DFT results

MACE-MPA-0 (machine-learned potential) gives Bi1 Cd2 Cl1 I2 Mg1 (Pm) (remark: without LO-TO splitting) a highest optical phonon frequency at Γ of 238 1/cm.

SevenNet-l3i5 (machine-learned potential) predicts that S1 Se4 Sn2 Te3 Ti2 (P1) (shear strain of +3.6% between the [010] and [001] directions) (remark: without LO-TO splitting) has a highest optical phonon frequency at Γ of 395 1/cm.

MACE-MPA-0+D3(BJ) (machine-learned potential) predicts that Hf2ZrS4Se2 (P3m1) (remark: without LO-TO splitting) has a highest optical phonon frequency at Γ of 324 1/cm.

r2SCAN+D3(BJ) gives Ba2 O3 Zn1 (Immm) (remark: without LO-TO splitting) a highest optical phonon frequency at Γ of 429 1/cm.

DFT (r2SCAN) predicts that Al2 B1 Sb3 (I4̄m2) (remark: without LO-TO splitting) has a highest optical phonon frequency at Γ of 508 1/cm.

DFT (r2SCAN) gives β-beryllia (pressure: 2.5 GPa) (remark: without LO-TO splitting) a highest optical phonon frequency at Γ of 998 1/cm. Experiment gives BeO (bromellite, P63mc) at ambient pressure a highest zone-centre phonon of 1097 cm⁻¹ (Raman).

PET-OMat-S (machine-learned potential) predicts that Li2TlAsBr6 (R-3) (remark: without LO-TO splitting) has a highest optical phonon frequency at Γ of 263 1/cm.

DFT-PBEsol predicts that B4 In1 N3 P2 (Imm2) (remark: without LO-TO splitting) has a highest optical phonon frequency at Γ of 934 1/cm.

r2SCAN+D3(BJ) gives Cl3 Sn1 (C2/m) (pressure: 6 GPa) (remark: doubtful: the cells may differ in a second way, such as a distortion that only some of them made, so their differences needn't come from the stated change; without LO-TO splitting) a highest optical phonon frequency at Γ of 381 1/cm.

DFT-PBEsol predicts that Al6PAs2Sb3 (P3m1) (remark: without LO-TO splitting) has a highest optical phonon frequency at Γ of 416 1/cm.

MACE-MPA-0 (machine-learned potential) gives Cu2 O3 Sr1 (Pmmn) (under uniaxial strain of -1% in the [001] direction) (remark: without LO-TO splitting) a highest optical phonon frequency at Γ of 560 1/cm.

SevenNet-l3i5+D3(BJ) (machine-learned potential) gives Al3 As4 B3 Sb2 (P3m1) (biaxially strained by +0.75% in the (0001) plane) (remark: without LO-TO splitting) a highest optical phonon frequency at Γ of 704 1/cm.

DFT (r2SCAN) gives Co1 In2 Ni1 Sb2 (R3m) (remark: without LO-TO splitting) a highest optical phonon frequency at Γ of 196 1/cm.

PET-MAD-S 1.6 (machine-learned potential) predicts that Ca1 La2 N1 Si1 (P4/mmm) (remark: without LO-TO splitting) has a highest optical phonon frequency at Γ of 369 1/cm.

PET-OMAD-S (machine-learned potential) predicts that As3 Ge2 P1 Pb2 (C2) (fixed Cd₂Ge₂PAs₃ cell) (remark: without LO-TO splitting) has a highest optical phonon frequency at Γ of 378 1/cm.

r2SCAN+D3(BJ) predicts that germanium(IV) sulfide (GeS₂) (Ibam) (remark: without LO-TO splitting) has a highest optical phonon frequency at Γ of 457 1/cm.

SOGGA predicts that As2 Cd2 Sr1 (P3̄m1) (remark: without LO-TO splitting) has a highest optical phonon frequency at Γ of 172 1/cm.

PET-OMat-S (machine-learned potential) gives InGa3PSb3 (P3m1) (+2% uniaxial strain along [0001], other dimensions held) (remark: without LO-TO splitting) a highest optical phonon frequency at Γ of 305 1/cm.

DFT (r2SCAN) gives Pb1 Se4 Sr3 (P4/mmm) (remark: without LO-TO splitting) a highest optical phonon frequency at Γ of 159 1/cm.

hybrid DFT (HSE06) predicts that Ca1 F1 H1 O1 (R3m) (remark: without LO-TO splitting) has a highest optical phonon frequency at Γ of 3731 1/cm.

hybrid DFT (HSE06) predicts that Co1 K1 Se2 (R3m) (remark: without LO-TO splitting) has a highest optical phonon frequency at Γ of 295 1/cm.

PET-MAD-S 1.6 (machine-learned potential) gives ordered GeS₀.₅Se₀.₅ (I4₁/amd) (pressure: 2 GPa) (remark: without LO-TO splitting) a highest optical phonon frequency at Γ of 186 1/cm.

PET-MAD-S 1.6 (machine-learned potential) gives Ge2 La1 Pd1 Zn1 (I4̄m2) (biaxially strained by +2% in the (110) plane) (remark: without LO-TO splitting) a highest optical phonon frequency at Γ of 198 1/cm.

DFT-PBEsol gives Ag2 In4 Ti1 (P4/mmm) (remark: without LO-TO splitting) a highest optical phonon frequency at Γ of 203 1/cm.